At the GFN1-xTB (tight binding) level, a neutral S vacancy (V_S) (site 7 of 7) in Nb2W2S7Se (Pm, monoclinic) (supercell size: 24 atoms) shows an average DOS within approximately ±0.4 eV of the Fermi level of 0.481 states/eV per atom.
According to DFT (r2SCAN), Si substituting for Ge in SrPd2Ge2 (I4/mmm) (1 in 10) has an average DOS within approximately ±0.4 eV of the Fermi level of 0.515 states/eV per atom.
According to DFT (r2SCAN), a Zn-on-Al substitution (Zn_Al) (4-fold site) in Ni2Al5 (I4/mmm, tetragonal) (with 20% zinc) has an average DOS within approximately ±0.4 eV of the Fermi level of 0.361 states/eV per atom.
According to DFT-PBE, a Hg-on-Al substitution (Hg_Al) in GaAlNAs (R3m, rhombohedral) (sublattice concentration 1/7) has an average DOS within approximately ±0.4 eV of the Fermi level of 0.132 states/eV per atom.